Calculated properties

* SrAuSn3 [I4mm]: r2SCAN meta-GGA density 7.66 g/cm³, energy above competing phases 46 meV/atom, cohesive energy 3.44 eV/atom, states at Fermi level 0.27 per eV per atom
* LaZn3As3 [Pnma]: r2SCAN+D4 density 6.29 g/cm³, energy above competing phases -44 meV/atom